Computed values

Br4CrCs2Hg2 (I4/mmm) was studied in HSE, where its calculated band gap equals 2.2 eV. Within r2SCAN+rVV10, Cl6Cu2HgK2 (C2/m) is found to have a distance to the next valence band of 0.06 eV. Cs3ScF6 (P4/mnc) was studied in r2SCAN with spin–orbit coupling, where its r2SCAN gap with the coupling equals 7.22 eV. Within r²SCAN, C26H18Cl2N2Pd (P-1) is found to have a r2SCAN gap without the coupling of 1.85 eV.